According to r2SCAN, ScRhZnGa in F-43m has a Ga 4s electron count per atom (filled states) of 1.2, a mean energy of the filled gallium 4s states measured from the Fermi level of -6.93 eV, a Ga 4p electron count per atom (filled states) of 2.6 and a mean energy of the filled gallium 4p states measured from the Fermi level of -2.92 eV.
At the r2SCAN level, Ac2IrLiO6 in P21/c shows an Ac 6d electron count per atom (filled states) of 1.0, a mean energy of the filled actinium 6d states measured from the Fermi level of -4.10 eV, an Ac 5f electron count per atom (filled states) of 0.4, a mean energy of the filled actinium 5f states measured from the Fermi level of -3.73 eV, an Ir 5d electron count per atom (filled states) of 6.3 and a mean energy of the filled iridium 5d states measured from the Fermi level of -4.75 eV.